Simulation summary

formula  functional  remark  log10 of the rate constant in s⁻¹ (300 °C, in 100 Pa of N2)
the gas-phase reaction SiCl3OH → SiCl2O + HCl  transition-state theory on ωB97M(2)//ωB97M-V with Lindemann falloff  the same calculation in ωB97M-V missed its lab check on main-group rates; the saddle lies below the separated products  -9.8